Relaxed structures from a DFT study of interstitial Ta in MgZn7Se8 (F-43m)

They can include metastable forms and reference structures, such as a clean host or a free molecule. Learned potentials proposed many of the starting structures, and made any amorphous part.

A periodic cell (Mg4Se32TaZn28, charge +3, net moment 2 μB), relaxed in r2SCAN:
65
Lattice="0 11.4043 0 -11.4043 0 0 0 0 11.4043" pbc="T T T"
Zn -5.69 0.037 0.025
Zn -0.03 5.807 0.018
Zn -8.541 8.563 0.028
Zn -8.693 2.741 0.121
Mg -4.589 4.743 1.097
Se -4.288 1.527 1.422
Se -7.142 4.335 1.35
Se -1.513 4.384 1.408
Se -9.997 7.193 1.424
Se -4.288 7.213 1.418
Se -7.137 10.039 1.409
Se -1.496 9.998 1.438
Se -10.056 1.467 1.518
Zn -5.726 8.591 2.841
Zn -0.005 8.662 2.83
Zn -8.575 0.029 2.851
Zn -2.842 0.037 2.87
Zn -5.766 2.795 2.947
Zn -0.065 2.951 2.88
Zn -8.588 5.828 2.857
Zn -2.796 6.016 2.937
Se -9.918 4.3 4.213
Se -4.297 4.381 4.194
Se -4.26 9.986 4.207
Se -7.219 1.5 4.289
Se -1.441 1.496 4.261
Se -7.142 7.186 4.273
Se -1.391 7.301 4.312
Se -9.988 10.057 4.271
Zn -2.824 2.953 5.644
Zn -0.028 0.059 5.684
Zn -8.611 2.903 5.733
Mg -0.007 5.712 5.687
Zn -5.688 5.809 5.681
Zn -8.537 8.666 5.668
Zn -2.867 8.662 5.712
Mg -5.729 11.39 5.683
Se -4.181 1.463 7.044
Se -9.987 1.473 7.126
Se -4.275 7.193 7.11
Se -10.04 7.327 7.064
Se -1.437 10.064 7.13
Se -1.482 4.305 7.183
Se -7.129 4.378 7.206
Se -7.152 9.968 7.206
Zn -5.59 2.73 8.396
Zn -8.699 6.022 8.424
Zn -8.595 0.023 8.514
Zn -11.378 2.912 8.508
Zn -2.849 5.822 8.521
Zn -2.87 0.029 8.551
Zn -5.683 8.558 8.568
Zn -0.041 8.661 8.571
Se -1.414 1.501 9.892
Se -4.343 4.314 9.949
Se -7.129 1.544 9.97
Se -9.895 4.38 9.978
Se -7.077 7.051 10.031
Se -1.432 7.185 9.965
Se -9.897 9.963 9.951
Se -4.303 10.034 9.978
Ta -7.023 4.499 10.066
Zn -2.752 2.781 11.361
Zn -2.869 8.591 11.393
Mg -0.01 11.393 11.373

A periodic cell (Mg4Se32TaZn28, charge +3, net moment 2 μB), relaxed in r2SCAN:
65
Lattice="0 11.4043 0 -11.4043 0 0 0 0 11.4043" pbc="T T T"
Mg -0.053 0.018 0.018
Mg -5.728 5.739 0.013
Se -4.297 1.429 1.356
Se -9.971 1.478 1.414
Se -7.196 4.256 1.406
Se -1.458 4.295 1.381
Se -10.02 7.136 1.387
Se -7.153 9.97 1.352
Se -4.21 7.146 1.459
Se -1.463 9.89 1.45
Zn -2.847 0.033 2.744
Zn -0.046 2.831 2.79
Zn -5.731 2.853 2.753
Zn -8.545 5.736 2.791
Zn -5.762 8.527 2.751
Zn -8.579 11.395 2.753
Zn -2.866 5.661 2.869
Zn -0.001 8.53 2.877
Se -7.124 1.396 4.128
Se -9.946 4.235 4.116
Se -4.358 10.045 4.079
Se -1.453 1.425 4.229
Se -4.32 4.265 4.226
Se -7.142 7.138 4.241
Se -9.991 9.997 4.22
Se -1.404 7.074 4.395
Zn -3.035 8.692 5.404
Zn -8.51 2.771 5.465
Zn -11.393 0.022 5.608
Zn -2.915 2.826 5.586
Zn -5.743 5.669 5.623
Zn -8.566 8.592 5.588
Mg -5.73 0.016 5.696
Mg -10.483 4.788 6.438
Se -10.022 1.502 7.035
Se -7.227 4.299 7.04
Se -4.222 7.145 7.045
Ta -1.375 7.072 6.954
Se -1.456 9.909 7.04
Se -4.249 1.49 7.118
Se -1.492 4.343 7.102
Se -10.067 7.197 7.124
Se -7.21 9.934 7.108
Zn -8.564 0.067 8.455
Zn -5.802 2.828 8.469
Zn -5.728 8.614 8.52
Zn -2.938 11.394 8.52
Zn -0.049 2.791 8.607
Zn -8.515 5.724 8.614
Zn -3.037 5.592 8.686
Zn -11.35 8.742 8.718
Se -7.166 1.433 9.921
Se -1.518 1.427 9.899
Se -10.006 4.281 9.916
Se -1.454 7.133 9.88
Se -7.154 7.197 9.903
Se -4.305 9.981 9.944
Se -4.376 4.176 9.955
Se -9.899 10.063 9.959
Zn -5.744 0.015 11.36
Zn -8.567 2.839 11.372
Zn -2.879 2.845 11.378
Zn -11.395 5.671 11.391
Zn -8.583 8.549 11.381
Zn -2.923 8.593 11.399

A periodic cell (Mg8Se64TaZn56, charge +5), relaxed in r2SCAN with forces of up to 0.21 eV/Å left:
129
Lattice="-11.4043 0 11.4043 0 11.4043 11.4043 -11.4043 11.4043 0" pbc="T T T"
Ta -5.701 5.702 2.919
Se -9.996 9.999 4.242
Se -12.806 12.808 4.244
Se -4.295 4.295 4.288
Se -7.107 7.107 4.29
Zn -8.574 2.829 5.742
Zn -11.402 11.404 5.721
Zn -8.895 8.907 6.047
Zn -13.899 13.91 6.048
Zn -5.7 5.71 6.125
Se -12.831 9.973 7.128
Se -9.971 12.832 7.129
Se -7.172 4.228 7.204
Se -9.966 7.13 7.187
Se -4.219 7.179 7.204
Se -7.122 9.974 7.194
Se -15.675 12.839 7.185
Se -12.83 15.681 7.192
Zn -8.569 5.725 8.638
Zn -11.413 8.57 8.564
Zn -5.716 8.574 8.638
Zn -14.236 11.396 8.563
Zn -8.567 11.422 8.57
Zn -17.082 14.239 8.634
Zn -11.387 14.238 8.57
Zn -14.234 17.088 8.636
Se -9.984 4.261 9.982
Se -12.818 7.083 9.961
Se -7.156 7.162 9.971
Se -15.723 9.99 9.959
Se -9.949 9.951 9.951
Se -4.253 9.987 9.982
Se -18.547 12.826 9.98
Se -7.077 12.821 9.962
Se -12.849 12.851 9.955
Se -15.639 15.644 9.969
Se -9.985 15.73 9.96
Se -12.822 18.553 9.98
Zn -13.944 8.866 11.069
Zn -8.847 13.96 11.072
Zn -11.337 5.72 11.405
Zn -8.557 8.561 11.405
Zn -5.713 11.339 11.402
Mg -11.394 11.404 11.435
Zn -17.09 11.475 11.4
Zn -14.243 14.247 11.406
Zn -19.946 14.27 11.415
Mg -17.102 17.103 11.427
Zn -11.471 17.097 11.399
Zn -14.265 19.95 11.417
Se -12.777 4.219 12.788
Se -9.954 7.122 12.836
Se -18.59 10.033 12.781
Se -7.118 9.957 12.833
Se -4.215 12.776 12.786
Se -21.352 12.862 12.844
Se -15.684 12.851 12.834
Se -12.849 15.688 12.832
Se -10.03 18.592 12.779
Se -12.858 21.353 12.847
Se -15.711 7.092 12.926
Se -12.87 9.933 12.899
Se -9.923 12.88 12.897
Se -18.563 15.647 12.862
Se -7.093 15.71 12.929
Se -15.646 18.564 12.859
Zn -11.334 8.554 14.238
Zn -17.133 8.922 14.249
Zn -8.548 11.339 14.236
Zn -14.254 11.474 14.235
Zn -11.469 14.259 14.233
Zn -8.921 17.137 14.248
Zn -13.889 5.677 14.257
Zn -19.965 11.487 14.274
Zn -5.674 13.885 14.253
Zn -22.729 14.249 14.274
Zn -17.108 14.288 14.259
Zn -19.923 17.104 14.258
Zn -14.286 17.112 14.257
Zn -17.102 19.925 14.255
Zn -11.48 19.967 14.275
Zn -14.244 22.732 14.276
Se -18.554 12.88 15.649
Se -21.326 15.652 15.647
Se -12.879 18.557 15.646
Se -15.65 21.326 15.644
Se -12.821 7.199 15.687
Se -15.603 9.978 15.681
Se -9.977 9.982 15.681
Se -12.824 12.829 15.678
Se -7.196 12.824 15.686
Se -9.976 15.607 15.68
Se -15.678 15.681 15.679
Se -18.529 18.531 15.68
Zn -14.222 8.584 17.144
Zn -8.54 8.55 17.089
Zn -11.4 11.41 17.098
Mg -17.11 11.451 17.109
Zn -19.949 14.26 17.105
Zn -14.256 14.269 17.087
Mg -22.753 17.093 17.111
Zn -17.105 17.107 17.079
Mg -11.448 17.116 17.108
Zn -14.257 19.952 17.104
Mg -17.088 22.756 17.109
Se -12.817 9.991 18.535
Se -9.982 12.826 18.535
Se -18.526 15.685 18.518
Se -15.684 18.527 18.516
Se -15.622 12.861 18.55
Se -12.856 15.631 18.555
Se -21.351 18.588 18.552
Se -18.58 21.355 18.556
Zn -11.398 8.558 19.948
Zn -14.251 11.414 19.95
Zn -8.55 11.406 19.948
Zn -17.097 14.252 19.878
Zn -19.961 17.116 19.882
Zn -14.25 17.105 19.881
Zn -17.107 19.963 19.884
Zn -11.406 14.258 19.951
Se -12.846 12.851 21.335
Se -15.59 15.592 21.292
Se -18.618 18.62 21.293
Se -21.361 21.367 21.329
Mg -17.107 17.103 22.462
Mg -11.402 11.403 22.802
Zn -14.219 14.226 22.762
Zn -19.988 19.995 22.758

A periodic cell (Mg4Se32TaZn28, charge +5), relaxed in r2SCAN with forces of up to 0.16 eV/Å left:
65
Lattice="0 11.4043 0 -11.4043 0 0 0 0 11.4043" pbc="T T T"
Zn -0.115 5.705 0.014
Zn -8.6 8.622 0.039
Se -1.637 10.099 1.314
Se -4.373 1.456 1.415
Se -7.156 4.221 1.352
Se -1.51 4.274 1.391
Se -7.161 9.995 1.411
Se -9.992 1.499 1.503
Se -4.242 7.2 1.491
Se -10.075 7.149 1.589
Zn -0.309 8.779 2.631
Zn -8.348 5.655 2.741
Zn -2.955 0.094 2.847
Zn -0.185 2.806 2.765
Zn -5.733 2.879 2.838
Zn -3.012 5.572 2.764
Zn -5.716 8.616 2.809
Zn -8.596 11.369 2.778
Se -7.199 1.412 4.17
Se -10.075 4.525 4.211
Se -4.24 9.932 4.217
Se -1.461 1.436 4.277
Se -4.335 4.272 4.309
Se -1.422 7.142 4.267
Se -7.164 7.161 4.255
Se -10.072 9.818 4.259
Ta -10.449 6.986 4.428
Mg -5.662 0.028 5.654
Zn -2.836 2.883 5.723
Zn -5.73 5.718 5.693
Zn -0.116 11.395 5.699
Zn -8.357 8.662 5.774
Zn -8.359 2.517 5.859
Zn -3.025 8.659 5.853
Mg -10.255 4.527 6.904
Se -10.089 7.203 6.888
Se -10.113 1.467 7.132
Se -4.284 1.528 7.13
Se -7.262 4.308 7.103
Se -1.4 4.35 7.058
Se -4.335 7.1 7.142
Se -1.51 10.024 7.14
Se -7.154 10.056 7.188
Zn -2.83 5.685 8.527
Zn -5.733 8.572 8.533
Zn -8.624 0.031 8.591
Zn -3.008 0.033 8.558
Zn -5.727 2.828 8.582
Zn -0.383 2.79 8.6
Zn -0.189 8.655 8.617
Zn -8.333 5.522 8.926
Se -10.117 4.27 9.936
Se -4.285 4.285 9.88
Se -9.989 9.91 9.914
Se -1.609 1.4 10.012
Se -7.198 1.452 9.956
Se -1.462 7.133 9.978
Se -7.192 7.237 10.004
Se -4.374 9.989 9.959
Zn -2.956 8.561 11.326
Mg -11.383 0.047 11.365
Zn -5.765 0.033 11.376
Zn -8.624 2.813 11.376
Zn -3.004 2.864 11.375
Mg -5.653 5.756 11.392

A periodic cell (Mg8Se64TaZn56, charge +4, net moment 1 μB), relaxed in r2SCAN:
129
Lattice="-11.4043 0 11.4043 0 11.4043 11.4043 -11.4043 11.4043 0" pbc="T T T"
Zn -2.851 2.849 0.024
Zn -8.492 5.705 2.846
Zn -5.704 8.494 2.845
Zn -11.403 8.61 2.847
Zn -8.616 11.401 2.846
Zn -2.853 0.024 2.853
Zn -5.676 2.849 2.854
Zn -0.029 2.849 2.852
Zn -2.852 5.677 2.853
Se -4.277 4.275 4.281
Se -7.128 7.128 4.292
Se -9.979 9.975 4.291
Se -12.831 12.826 4.28
Zn -8.482 2.84 5.715
Zn -2.854 2.85 5.681
Mg -11.382 5.716 5.732
Zn -5.694 5.696 5.7
Zn -2.841 8.486 5.713
Zn -14.263 8.618 5.713
Zn -8.555 8.555 5.711
Mg -17.104 11.399 5.705
Zn -11.415 11.412 5.701
Mg -5.72 11.38 5.729
Zn -8.623 14.261 5.713
Mg -11.405 17.099 5.705
Se -7.122 4.285 7.142
Se -4.285 7.122 7.14
Se -12.823 9.981 7.141
Se -9.986 12.818 7.141
Se -9.94 7.168 7.169
Se -7.169 9.938 7.169
Se -15.646 12.864 7.151
Se -12.869 15.64 7.152
Zn -5.697 2.843 8.508
Zn -2.845 5.696 8.507
Zn -14.263 11.411 8.508
Zn -11.412 14.26 8.509
Zn -11.412 2.84 8.601
Zn -14.262 5.693 8.601
Zn -8.555 5.712 8.555
Zn -11.397 8.554 8.555
Zn -5.711 8.555 8.555
Zn -8.554 11.397 8.555
Zn -2.843 11.411 8.6
Zn -5.695 14.259 8.599
Se -7.168 7.167 9.941
Se -9.939 9.937 9.94
Se -12.842 12.838 9.931
Se -15.67 15.667 9.927
Se -9.986 4.283 9.967
Se -12.823 7.121 9.969
Se -15.651 9.956 9.964
Se -4.284 9.982 9.967
Se -7.122 12.818 9.968
Se -18.553 12.859 9.963
Se -9.96 15.645 9.964
Se -12.861 18.548 9.961
Zn -17.402 11.11 11.115
Zn -11.109 17.399 11.114
Zn -14.255 14.255 11.193
Zn -8.627 2.839 11.395
Zn -11.415 5.695 11.408
Mg -5.724 5.717 11.377
Zn -14.268 8.485 11.397
Zn -8.554 8.554 11.397
Zn -2.842 8.619 11.395
Mg -11.385 11.38 11.382
Zn -5.694 11.411 11.408
Zn -8.484 14.264 11.396
Mg -5.7 17.099 11.404
Mg -11.406 22.803 11.404
Se -12.831 4.275 12.83
Se -9.98 7.127 12.818
Se -12.828 9.887 12.818
Se -7.129 9.975 12.818
Se -9.891 12.823 12.818
Se -4.277 12.825 12.83
Se -18.624 15.681 12.813
Se -15.687 18.615 12.812
Se -15.646 7.141 12.868
Se -18.553 9.955 12.867
Se -15.7 12.803 12.891
Se -21.369 12.862 12.868
Se -7.145 15.641 12.87
Se -12.805 15.698 12.893
Se -9.957 18.548 12.868
Se -12.867 21.361 12.869
Zn -8.617 5.703 14.262
Zn -11.405 8.492 14.265
Zn -5.705 8.61 14.26
Zn -14.253 11.088 14.257
Zn -8.492 11.402 14.264
Zn -17.429 14.257 14.257
Ta -14.255 14.252 14.263
Zn -11.084 14.254 14.258
Zn -14.26 17.425 14.259
Se -12.866 7.141 15.648
Se -9.958 9.954 15.647
Se -12.803 12.796 15.625
Se -7.143 12.862 15.648
Se -21.366 15.639 15.644
Se -15.711 15.703 15.622
Se -18.554 18.547 15.645
Se -15.644 21.359 15.644
Se -15.682 9.889 15.695
Se -18.618 12.822 15.696
Se -9.888 15.68 15.699
Se -12.824 18.613 15.699
Zn -19.958 19.955 17.115
Zn -14.258 14.257 17.317
Zn -11.109 11.11 17.397
Zn -17.402 17.399 17.399
Se -18.551 15.644 18.55
Se -12.859 9.956 18.55
Se -15.667 12.838 18.582
Se -9.957 12.858 18.551
Se -12.841 15.664 18.585
Se -15.649 18.546 18.552
Se -21.348 18.56 18.565
Se -18.566 21.344 18.566
Zn -19.957 17.114 19.958
Zn -22.796 19.955 19.957
Zn -17.118 19.955 19.96
Zn -19.957 22.795 19.959
Se -12.866 12.863 21.364
Se -15.642 15.638 21.361
Se -18.565 18.56 21.352
Se -21.348 21.344 21.351
Zn -19.956 19.955 22.801

A periodic cell (Mg8Se64TaZn56, charge +4, net moment 1 μB), relaxed in r2SCAN:
129
Lattice="-11.4043 0 11.4043 0 11.4043 11.4043 -11.4043 11.4043 0" pbc="T T T"
Zn -2.848 0.064 2.866
Zn -5.64 2.861 2.869
Zn -8.238 5.714 2.873
Zn -11.405 8.877 2.87
Se -4.258 4.285 4.284
Se -7.08 7.176 4.33
Se -9.933 10.026 4.327
Se -12.826 12.849 4.281
Zn -2.856 2.85 5.709
Zn -5.64 5.704 5.715
Mg -5.702 11.405 5.708
Zn -11.407 11.471 5.711
Zn -8.533 8.579 5.76
Mg -11.407 5.708 5.894
Zn -8.307 2.609 5.97
Zn -14.509 8.808 5.987
Se -7.12 4.32 7.143
Se -4.275 7.146 7.143
Se -12.786 9.988 7.145
Se -9.967 12.836 7.141
Se -9.921 7.186 7.19
Se -7.151 9.965 7.182
Se -15.656 12.854 7.154
Se -12.866 15.649 7.154
Zn -8.537 0.019 8.536
Zn -5.719 2.835 8.536
Zn -2.855 5.697 8.503
Zn -17.092 8.569 8.539
Zn -14.271 11.392 8.54
Zn -11.416 14.258 8.503
Zn -11.41 2.864 8.607
Zn -14.244 5.698 8.608
Zn -8.563 5.711 8.606
Zn -11.398 8.547 8.608
Zn -5.709 8.562 8.565
Zn -8.554 11.41 8.566
Zn -2.856 11.414 8.562
Zn -5.702 14.257 8.563
Se -7.163 7.175 9.949
Se -9.933 9.947 9.949
Se -12.834 12.837 9.921
Se -15.676 15.675 9.916
Se -12.867 18.567 9.949
Se -9.98 4.28 9.993
Se -12.828 7.127 9.994
Se -15.678 9.975 9.979
Se -4.289 9.994 9.979
Se -18.535 12.833 9.98
Se -7.125 12.83 9.985
Se -9.952 15.653 9.951
Zn -19.654 8.858 11.107
Zn -14.558 13.955 11.108
Zn -11.408 17.113 11.124
Mg -11.394 0.05 11.396
Zn -14.251 2.86 11.412
Zn -8.558 2.857 11.409
Mg -17.056 5.711 11.402
Zn -11.405 5.705 11.429
Mg -5.755 5.69 11.397
Zn -14.254 8.553 11.409
Zn -8.561 8.552 11.415
Zn -2.883 8.585 11.378
Zn -17.106 11.407 11.391
Mg -11.416 11.354 11.403
Zn -5.708 11.413 11.414
Zn -8.535 14.241 11.388
Se -12.833 4.276 12.833
Se -9.977 7.13 12.834
Se -7.128 9.981 12.832
Se -9.915 12.821 12.832
Se -4.278 12.832 12.832
Se -7.12 15.619 12.835
Se -15.694 18.599 12.823
Se -12.899 21.394 12.825
Se -15.635 7.161 12.869
Se -12.862 9.93 12.871
Se -18.51 10 12.865
Se -15.7 12.81 12.865
Se -21.354 12.878 12.866
Se -12.872 15.634 12.856
Se -18.582 15.65 12.869
Se -9.928 18.581 12.857
Ta -11.402 17.111 14.132
Zn -17.046 8.56 14.25
Zn -14.256 11.349 14.25
Zn -19.956 11.47 14.248
Zn -17.167 14.258 14.249
Zn -11.402 2.88 14.256
Zn -14.23 5.71 14.257
Zn -8.578 5.703 14.259
Zn -11.407 8.531 14.26
Zn -5.761 8.552 14.27
Zn -8.558 11.347 14.272
Zn -11.402 13.947 14.277
Zn -14.57 17.111 14.271
Se -7.17 12.874 15.615
Se -9.973 15.679 15.575
Se -12.836 18.538 15.569
Se -15.636 21.339 15.615
Se -12.865 7.164 15.657
Se -15.647 9.949 15.664
Se -9.983 9.962 15.688
Se -12.871 12.786 15.729
Se -18.562 12.863 15.663
Se -21.346 15.645 15.654
Se -15.724 15.639 15.726
Se -18.549 18.529 15.686
Mg -11.404 5.7 17.093
Zn -14.248 8.55 17.105
Zn -11.401 11.346 17.117
Mg -5.703 11.403 17.081
Zn -19.963 14.264 17.105
Zn -17.169 17.11 17.114
Zn -19.955 19.962 17.114
Zn -14.276 14.239 17.162
Se -12.844 9.979 18.545
Se -10.019 12.825 18.545
Se -18.536 15.669 18.544
Se -15.689 18.489 18.548
Se -15.662 12.854 18.582
Se -12.886 15.626 18.594
Se -21.352 18.566 18.558
Se -18.558 21.356 18.56
Zn -11.397 8.558 19.907
Zn -19.958 17.118 19.907
Se -18.538 18.537 21.325
Se -21.377 21.378 21.32
Se -12.875 12.866 21.352
Se -15.647 15.637 21.352

A periodic cell (Mg4Se32TaZn28, net moment 1 μB), relaxed in r2SCAN with forces of up to 0.27 eV/Å left:
65
Lattice="0 11.4043 0 -11.4043 0 0 0 0 11.4043" pbc="T T T"
Zn -11.383 5.749 0.011
Mg -5.643 5.721 0.037
Mg -11.364 11.351 0.09
Se -4.358 1.549 1.344
Se -1.41 4.256 1.343
Se -7.257 10.106 1.325
Se -7.159 4.275 1.442
Se -9.905 7.134 1.398
Se -1.641 10.012 1.413
Se -9.954 1.519 1.468
Se -4.28 7.331 1.485
Zn -2.949 0.179 2.751
Zn -5.782 2.855 2.849
Zn -2.851 5.522 2.798
Zn -8.525 5.722 2.842
Zn -5.955 8.671 2.752
Zn -8.569 0.091 2.866
Zn -0.028 2.885 2.857
Zn -11.206 8.447 3.033
Ta -2.304 8.164 3.33
Se -4.323 9.973 4.024
Se -9.859 4.195 4.217
Se -4.336 4.216 4.249
Se -7.102 1.417 4.267
Se -1.445 1.443 4.252
Se -7.131 7.16 4.272
Se -9.888 10.058 4.323
Se -1.604 6.429 4.79
Zn -11.386 0.038 5.691
Zn -8.463 2.828 5.695
Zn -2.822 2.891 5.7
Zn -5.628 5.762 5.675
Zn -8.52 8.588 5.716
Mg -5.614 11.368 5.708
Zn -2.684 8.655 5.858
Mg -11.112 5.415 6.002
Se -9.953 1.468 7.117
Se -7.096 4.341 7.093
Se -4.229 1.503 7.152
Se -9.883 7.216 7.223
Se -4.272 7.207 7.151
Se -7.14 9.976 7.158
Se -1.365 10.115 7.233
Se -1.434 4.118 7.314
Zn -8.55 0.034 8.525
Zn -5.712 2.899 8.524
Zn -2.835 5.739 8.519
Zn -5.737 8.561 8.548
Zn -2.856 0.095 8.591
Zn -8.487 5.732 8.591
Zn -0.002 8.583 8.584
Zn -11.368 2.761 8.671
Se -7.151 1.492 9.931
Se -4.236 4.292 9.912
Se -9.939 9.981 9.929
Se -4.357 10.071 9.905
Se -1.432 1.408 10.045
Se -9.963 4.319 9.976
Se -7.114 7.177 9.991
Se -1.436 7.165 9.985
Zn -2.857 2.879 11.336
Zn -2.93 8.656 11.251
Zn -5.743 0.07 11.367
Zn -8.561 2.888 11.388
Zn -8.574 8.571 11.352

A periodic cell (Mg4Se32TaZn28, charge +2, net moment 3 μB), relaxed in r2SCAN with forces of up to 0.12 eV/Å left:
65
Lattice="0 11.4043 0 -11.4043 0 0 0 0 11.4043" pbc="T T T"
Mg -5.708 5.699 0.005
Se -4.186 1.338 1.327
Se -10.068 7.219 1.327
Se -1.434 4.274 1.435
Se -4.253 7.153 1.438
Se -1.466 9.94 1.437
Se -7.132 9.971 1.436
Se -9.958 1.448 1.453
Se -7.179 4.227 1.514
Zn -5.523 2.678 2.693
Zn -8.727 5.883 2.693
Zn -0.019 2.814 2.816
Zn -2.862 5.729 2.818
Zn -5.676 8.542 2.819
Zn -8.592 11.387 2.817
Zn -0.046 8.583 2.863
Zn -2.822 11.359 2.864
Se -7.174 1.509 4.221
Se -9.897 4.232 4.221
Se -1.465 7.14 4.233
Se -4.267 9.941 4.233
Se -1.435 1.434 4.268
Ta -7.139 4.267 4.267
Se -4.321 4.267 4.276
Se -7.138 7.085 4.277
Se -9.972 9.971 4.268
Mg -5.7 0.005 5.696
Zn -2.855 2.812 5.737
Mg -11.4 5.707 5.696
Zn -8.594 8.55 5.737
Zn -2.828 8.579 5.664
Zn -0.044 11.363 5.673
Zn -8.719 2.686 5.882
Zn -5.556 5.849 5.871
Se -1.461 4.244 7.133
Se -7.133 4.273 7.085
Se -7.163 9.945 7.133
Se -1.436 9.971 7.126
Se -10.075 1.331 7.215
Se -4.253 1.438 7.155
Se -9.968 7.153 7.157
Se -4.196 7.21 7.198
Zn -5.673 2.812 8.555
Zn -0.047 2.872 8.583
Zn -8.594 5.732 8.555
Zn -2.828 5.668 8.576
Zn -0.021 8.547 8.555
Zn -5.739 8.578 8.575
Zn -8.535 11.359 8.584
Zn -2.861 11.385 8.554
Se -1.469 1.447 9.936
Se -4.267 4.242 9.94
Se -7.164 7.139 9.94
Se -9.959 9.938 9.937
Se -7.136 1.438 9.972
Se -9.969 4.27 9.972
Se -1.436 7.123 9.97
Se -4.285 9.971 9.97
Zn -8.591 2.815 11.399
Zn -2.823 2.873 11.361
Zn -0.04 5.674 11.369
Zn -2.863 8.546 11.388
Zn -8.533 8.583 11.361
Zn -5.734 11.366 11.37
Mg -0.012 11.395 11.388

A periodic cell (Mg4Se32TaZn28, charge +5), relaxed in HSE06:
65
Lattice="0 11.4043 0 -11.4043 0 0 0 0 11.4043" pbc="T T T"
Se -9.917 1.428 1.418
Se -7.194 4.304 1.413
Se -4.294 7.208 1.418
Se -1.416 9.932 1.413
Se -4.249 1.473 1.467
Se -1.479 4.246 1.476
Se -9.968 7.157 1.456
Se -7.158 9.968 1.46
Zn -8.561 5.723 2.849
Zn -11.088 2.851 2.867
Zn -6.055 2.855 2.861
Ta -2.864 2.86 2.861
Zn -2.875 6.039 2.873
Zn -5.729 8.559 2.855
Zn 0 8.563 2.85
Zn -2.865 11.073 2.862
Zn -8.569 11.397 2.857
Se -1.47 1.473 4.246
Se -4.25 4.25 4.247
Se -7.211 1.414 4.301
Se -9.916 4.299 4.29
Se -7.156 7.154 4.255
Se -1.421 7.208 4.291
Se -4.304 9.914 4.301
Se -9.971 9.967 4.255
Zn -8.566 2.86 5.725
Mg -11.374 5.75 5.731
Zn -8.563 8.559 5.722
Zn -2.858 8.559 5.727
Mg -5.747 11.376 5.744
Zn -6.024 6.022 6.021
Zn -11.1 11.097 6.025
Zn -2.864 2.855 6.053
Se -4.304 1.414 7.208
Se -9.97 1.462 7.153
Se -7.156 4.257 7.153
Se -1.416 4.304 7.191
Se -9.944 7.181 7.178
Se -4.258 7.155 7.153
Se -7.183 9.941 7.18
Se -1.463 9.968 7.155
Zn -11.403 2.866 8.558
Zn -5.728 2.86 8.563
Zn -8.562 5.724 8.559
Zn -2.853 5.724 8.558
Zn -11.4 8.561 8.56
Zn -5.726 8.56 8.56
Zn -8.563 11.4 8.56
Zn -2.86 11.396 8.567
Se -1.421 1.428 9.915
Se -4.293 4.3 9.913
Se -7.182 7.181 9.941
Se -9.944 9.944 9.94
Se -7.156 1.462 9.967
Se -9.966 4.261 9.963
Se -1.459 7.157 9.965
Se -4.259 9.966 9.968
Zn -2.87 2.852 11.085
Zn -11.095 6.027 11.092
Zn -6.028 11.097 11.098
Zn -8.561 2.867 11.399
Mg -5.734 5.75 11.371
Zn -8.563 8.561 11.397
Zn -2.853 8.563 11.401
Mg -11.374 11.391 11.371

A periodic cell (Mg4Se32TaZn28, charge +4, net moment 1 μB), relaxed in HSE06 with forces of up to 0.11 eV/Å left:
65
Lattice="0 11.4043 0 -11.4043 0 0 0 0 11.4043" pbc="T T T"
Mg -11.402 0.004 0.014
Se -4.236 1.4 1.367
Se -1.393 4.239 1.363
Se -10.006 7.17 1.367
Se -7.167 10.012 1.362
Se -9.938 1.468 1.477
Se -4.284 7.122 1.547
Se -1.464 9.942 1.471
Se -7.119 4.287 1.55
Zn -2.853 0 2.836
Zn -5.677 2.561 2.849
Zn -0.003 2.854 2.839
Zn -8.845 5.729 2.849
Zn -2.566 5.67 2.845
Zn -0.001 8.552 2.836
Zn -5.735 8.84 2.845
Zn -8.551 11.402 2.839
Ta -5.703 5.702 2.997
Se -1.405 1.407 4.233
Se -9.999 10.001 4.233
Se -7.192 1.429 4.271
Se -9.977 4.213 4.271
Se -4.223 4.232 4.263
Se -7.173 7.182 4.262
Se -1.431 7.19 4.261
Se -4.215 9.975 4.261
Mg -5.699 0.001 5.708
Zn -8.585 2.82 5.715
Mg 0 5.707 5.708
Zn -2.829 8.577 5.708
Zn -0.005 11.401 5.699
Zn -2.581 2.578 5.955
Zn -5.705 5.7 5.987
Zn -8.827 8.824 5.954
Se -9.99 1.416 7.119
Se -7.167 4.239 7.144
Se -4.241 7.165 7.142
Se -1.421 9.984 7.117
Se -4.263 1.441 7.183
Se -1.442 4.264 7.176
Se -9.965 7.143 7.183
Se -7.141 9.964 7.176
Zn -8.568 0.005 8.546
Zn -11.401 2.838 8.546
Zn -0.012 8.568 8.548
Zn -2.837 11.394 8.548
Zn -5.692 2.862 8.554
Zn -8.544 5.713 8.554
Zn -2.863 5.692 8.553
Zn -5.713 8.543 8.553
Se -7.1 1.419 9.949
Se -1.438 1.438 9.924
Se -4.219 4.221 9.927
Se -9.987 4.306 9.949
Se -7.184 7.186 9.927
Se -9.968 9.968 9.924
Se -1.42 7.101 9.95
Se -4.304 9.986 9.95
Zn -8.799 2.606 11.128
Zn -2.608 8.797 11.131
Mg -5.7 5.705 11.232
Zn -2.824 2.823 11.342
Zn -8.582 8.582 11.342
Zn -5.7 0 11.383
Zn -0.001 5.705 11.383
